DFT results

Calculations on EuTiO3Cl [No. 12] with DFT (r2SCAN) yield a theoretical E_gap of 0.41 eV.
With r²SCAN and r²SCAN+rVV10, we obtain for AsPS3 [No. 46] a frequency of the highest polar LO mode of 688 cm-1.